Simulation summary

the reactant complex of the gas-phase ligand exchange ZrHCl3 + AlH3 → ZrH2Cl2 + AlH2Cl, singlet | PW6B95-D3(BJ)//ωB97X-D3(BJ) (remark: not checked against measurements) | enthalpy at 298 K relative to the separated reactants -165.5 kJ/mol
non-crystalline AlF3, ligand transfer F* + B(CH3)3 → CH3* + BF(CH3)2, which hands CH3 to a top Al atom (originally bonded to 5 F), 1.39 nm² surface cell | RPBE//r2SCAN+rVV10 (remark: r2SCAN+rVV10 missed its lab check on barriers; a higher saddle may lie on the way; one site of one small amorphous model) | activation barrier (from the adsorbed state) 0.79 eV | transition-state energy (relative to the separated reactants) 1.06 eV | reverse barrier (from the adsorbed products) 0.66 eV | overall barrier (largest rise from any state to a later one, desorption included) 1.06 eV
reaction Ru(chd)(CO)3* → Ru(CO)3* + chd* on Al-terminated RuAl(100) precovered with 16.1 H per nm², 1.61 nm² cell, chd: 1,3-cyclohexadiene | harmonic transition-state theory on RPBE//rev-vdW-DF2 (remark: a lower path may have been missed; only an estimate, as no saddle converged; may be too fast, as any rise to the separated fragments isn't counted) | log10 of the forward rate constant in s⁻¹ (200 °C) 7.7 | log10 of the forward rate constant in s⁻¹ (300 °C) 8.9 | log10 of the forward rate constant in s⁻¹ (400 °C) 9.7 | log10 of the reaction probability per collision from the gas (300 °C, if the layer doesn't block it) -11.9
transfer of one hydrogen atom from HCOOH* to the surface, leaving COOH*, on Ir(211) initially covered with 1.6 EtCp groups/nm², surface cell area 1.82 nm² | RPBE//rev-vdW-DF2 (remark: the clean surface's cell may differ in width; the clean surface's value is doubtful) | energy of the transition state less that on the clean surface, both relative to the gas 0.27 eV
product complex of the gas-phase ligand exchange Rh(acac)(cod) + SiH2I2 → Rh(cod)I + SiH2IOC(CH3)(CHC(CH3)(O)), singlet; acac: acetylacetonate, cod: 1,5-cyclooctadiene | r2SCAN-D4//ωB97X-D3(BJ) (remark: not checked against measurements) | enthalpy at 298 K relative to the separated reactants -79.7 kJ/mol
gaseous GeCl4(py), name: tetrachloro(pyridine)germanium | binary-encounter-Bethe (BEB) theory on G0W0 levels//ωB97X-D3(BJ) (remark: not checked against measurements) | electron-impact ionization rate coefficient (Maxwellian electrons, kT = 2 eV) 6.2e-16 m³/s | electron-impact ionization rate coefficient (Maxwellian electrons, kT = 3 eV) 5.7e-15 m³/s | electron-impact ionization rate coefficient (Maxwellian electrons, kT = 5 eV) 4e-14 m³/s | electron-impact ionization rate coefficient (Maxwellian electrons, kT = 10 eV) 2.1e-13 m³/s
Ni2Si (Pnma), Zn solute, chemical-potential range limited by precipitation of the pure elements or by vacancies forming spontaneously, without other compounds as competing phases | optB86b-vdW on r2SCAN geometries (remark: not checked against measurements) | equilibrium activation energy of diffusion as an interstitial, from its most stable site (Ni-rich) 5.24 eV | equilibrium activation energy of diffusion as an interstitial, from its most stable site (Si-rich) 3.93 eV
gas-phase dissociative electron attachment e⁻ + Si(OH)(OEt)2 → Si(OH)(OEt) + OEt⁻ | CCSD(T)//ωB97X-D3(BJ) (remark: not checked against measurements) | thermochemical threshold energy at 0 K 1.18 eV
the aqueous cleavage of the Si-Ge bond of Si(OH)2F-GeH3 (a cluster model of SiGe) by HF, 3 further explicit waters, etchant at 1 mol/L, associative path | PBE0-D3(BJ)/SMD//B3LYP-D4 (remark: this method missed its lab check) | Gibbs energy of the reactant complex relative to the separated reactants (25 °C) 13.9 kJ/mol | Gibbs energy of the first transition state relative to the separated reactants (Si-F forms and 2 H transfers, 25 °C) 37.5 kJ/mol | Gibbs energy of the first intermediate relative to the separated reactants (adduct, 25 °C) 26.8 kJ/mol | Gibbs energy of the second transition state relative to the separated reactants (Si-Ge breaks, 25 °C) 63.7 kJ/mol | Gibbs energy of the second intermediate relative to the separated reactants (with the bond broken and a new group on the center, 25 °C) 43.2 kJ/mol | Gibbs energy of the product complex relative to the separated reactants (25 °C) -84.1 kJ/mol
Si3Ge:Zn (P-4m2, [Zn] = 7.5×10²⁰ cm⁻³, 6.25% of Ge sites), non-SOC calculation, ordered alloy host at its undoped r2SCAN lattice constants, periodic neutral impurity array | LAK on r2SCAN geometries (remark: not checked against measurements) | shift of the valence band edge on doping (aligned at the host's cores) 0.277 eV | spectral weight kept by the valence band edge 83 % | share of the valence band edge on Zn 8.0 % | shift of the conduction band edge on doping (aligned at the host's cores) 0.102 eV | spectral weight kept by the conduction band edge 96 % | share of the conduction band edge on Zn 1.6 %
zinc blende GaP (F-43m), molybdenum atom occupying a gallium lattice site, total magnetic moment 2 μB for q = +1 and 1 μB for q = 0 | DFT-r2SCAN | mass-weighted displacement ΔQ between the charge states (+1/0) 0.98 amu^½ Å | largest displacement of an atom between the charge states (+1/0) 0.03 Å
monoclinic HfO2 (P2_1/c), fluorine–titanium defect pair (F_O–Ti_Hf), on O bonded to 3 Hf at 2.08 Å on average, magnetization 0 μB per cell at charge +1 and 1 μB per cell at charge 0, not the lowest-energy form at charge 0 | DD-r2SCAN | transition level above valence band (+1/0) 3.65 eV | transition level below conduction band (+1/0) 2.93 eV
orthorhombic Hf0.5Zr0.5O2(100) on amorphous SiO2, O atom (bonded to 2 Si at 1.60 to 1.67 Å with an angle of 119°; 4.6 Å from the defect's centre; 1.8 Å into the amorphous SiO2 from the interface) at an O vacancy with 2 La in place of Hf and Zr beside it (charge 0; 0.8 Å into the orthorhombic Hf0.5Zr0.5O2 from the interface) in a stack | r2SCAN ΔSCF on HSE06 geometries (remark: atoms' shifts narrowly missed their lab check; one small model of the interface; the alloy is an ordered stand-in; includes a wider rearrangement of the stack; atoms move off their sites; includes this model's interface dipole) | core-level O 1s binding-energy shift (relative to the mean line inside the orthorhombic Hf0.5Zr0.5O2 without the defect) 2.10 eV
cubic O3Y2 (Ia-3), germanium–nitrogen defect pair (Ge_Y–N_O), net charge +1, electron spin 1/2, host Y site with 6 bonds to O averaging 2.28 Å, symmetry close to C1 | r2SCAN on HSE06 geometries | net spin on all the Ge atoms -0.01 electrons | net spin on all the N atoms 0.84 electrons | net spin on all the O atoms 0.16 electrons | net spin on all the Y atoms 0.01 electrons
SiO2 on 4H-SiC(0001) and (000-1), Si atom (bonded to 4 C at 1.91 to 2.01 Å; 2.8 Å from the defect's centre; 1.1 Å into the 4H-SiC from the interface at the C face (000-1) of 4H-SiC) at an O vacancy (charge 0; 0.7 Å into the amorphous SiO2 from the interface at the C face (000-1) of 4H-SiC) in a stack | HSE06 ΔSCF (remark: atoms' shifts narrowly missed their lab check; one small model of the interface; the frozen core made Si's shifts 12% too large in test molecules) | core-level Si 2p binding-energy shift (relative to the same atom without the defect) 0.39 eV
GaInO4Zn (P2/m), technetium atom occupying a gallium lattice site, Ga and Zn ordered in rows, charge +1, spin 3/2, about Cs symmetry, nucleus: Zn with 4 O at 1.96 to 2.02 Å, 3.41 Å from the atom with the most spin, mean of 2 alike | DD-PBE0 on HSE06 geometries | quadrupole coupling eQVzz/h of ⁶⁷Zn 10.0 MHz | net spin on the atom (in its Voronoi cell) 0.006 electrons
homogeneous gas reaction in which SiH(CH3)3 and GeH4 swap ligands to yield SiH2(CH3)2 and GeH3CH3 | transition-state theory with Eckart tunneling on ωB97M-V//ωB97X-D3(BJ) (remark: not checked against measurements) | log10 of the rate constant in cm³ molecule⁻¹ s⁻¹ (100 °C, high-pressure limit) -59.4 | log10 of the rate constant in cm³ molecule⁻¹ s⁻¹ (200 °C, high-pressure limit) -49.7 | log10 of the rate constant in cm³ molecule⁻¹ s⁻¹ (300 °C, high-pressure limit) -43.4 | log10 of the rate constant in cm³ molecule⁻¹ s⁻¹ (400 °C, high-pressure limit) -38.9
SiH3Cl(ads) → SiH3(ads) + Cl(ads) on NbSi2(10-12) (Si termination, F precoverage 16.3 nm⁻²), surface cell area 1.53 nm² | harmonic transition-state theory on RPBE//rev-vdW-DF2 (remark: the surface itself rearranges; an adsorbed state may be short-lived; it may split as it lands; the layer has a lower arrangement that the search missed; the barrier may be too high, as the path starts above the reactants' lowest state; the saddle has no imaginary mode on a rigid slab; the layer rearranges into a higher form than its reference, and a lower one may exist; may include a further rebuilding of the surface; the reactant is unbound in this method, so this means little) | log10 of the forward rate constant in s⁻¹ (200 °C) -38.3 | log10 of the forward rate constant in s⁻¹ (300 °C) -29.8 | log10 of the forward rate constant in s⁻¹ (400 °C) -23.9
clean Re(0001), ordered monolayer of the phosphonic acid C4H11O3P (R-PO(OH)2 → RPO3H* + ½ H2, R = butyl) | BEEF-vdW on rev-vdW-DF2 geometries (remark: not checked against measurements; a small difference, which magnifies errors) | reaction energy per added molecule (on going from 3.81 to 4.36 per nm², negative if favourable) -1.5 eV | reaction energy per added molecule (on going from 4.36 to 5.08 per nm², negative if favourable) -1.6 eV
2H-MoTe2 (P63/mmc) with Se on 1% of the Te sites (2.6×10²⁰ cm⁻³), bulk layered crystal, periodic array of neutral dopants, at the undoped r2SCAN+rVV10 lattice, site symmetry 3m | r2SCAN+rVV10 (remark: not checked against measurements) | mean nearest-neighbor distance of Se 2.546 Å | displacement of Se from the lattice site 0.22 Å | mean nearest-neighbor distance of the replaced atom in the undoped host 2.722 Å
reaction CHC* → CH* + C* on Al/Cu-terminated η2-CuAl(001) (axes b < c < a) | RPBE//rev-vdW-DF2 (remark: not checked against measurements) | reaction energy (each species adsorbed separately) 0.30 eV
AlOs (Pm-3m), vacancy-assisted beryllium migration, at an Os lattice site with a paired Os vacancy, rich limits bounded by the pure elements or by spontaneously forming vacancies, no competing compounds included | RPBE on r2SCAN geometries (remark: the same calculation in r2SCAN missed its lab check; an upper bound; diffusion in real samples may be far faster) | activation energy of diffusion with equilibrium vacancies (Os-rich) 3.64 eV | activation energy of diffusion with equilibrium vacancies (Al-rich) 2.92 eV
the aqueous reaction HF + In(OH)2(OInCl2(H2O))(H2O) → InFCl2(H2O) + In(OH)3(H2O), undissociated molecules at 1 mol/L in pure water, no explicit solvent | DLPNO-CCSD(T)/CBS//B3LYP-D4 plus ωB97M-V/SMD solvation (remark: checked against only a few measurements; the continuum hydrates HF too weakly) | Gibbs energy of reaction at 25 °C 8.6 kJ/mol
Al(N(CH3)2)I2 adsorbed on Al/Cu-terminated θ-CuAl2(101) | r2SCAN+rVV10//rev-vdW-DF2 (remark: the same calculation in rev-vdW-DF2 missed its lab check) | adsorption energy (negative if bound) -2.58 eV | formation energy (against Al(s), CH4(g), NH3(g), HI(g) and H2(g)) -2.75 eV